{"compound": "diamond cubic Si", "system": "Sr_Si defect, defect charge +1, 1 unpaired spin, with off-site relaxation of Sr", "method": "DFT (PBEsol)", "remark": "rough, as its spin state depends on the k-points; rough, as an atom is too loosely held to be harmonic; rough, as it relaxed to another structure than r2SCAN's; that move may be an artifact of one k-point; sensitive to a small gap between the defect's levels", "Sr–Si stretching force constant for the nearest Si among the neighbors of Sr and of its initial site [eV/Å²]": 3.6, "k_stretch(Sr–Si) for the 2nd nearest Si neighbouring Sr or its starting site [eV/Å²]": 2.7, "k_stretch(Sr–Si) for the 3rd–4th closest Si to Sr among those adjacent to it or to its initial site [eV/Å²]": 2.8, "longitudinal spring constant between strontium and its 5th through 6th nearest silicon atoms among the neighbors of its relaxed and initial positions [eV/Å²]": 1.5}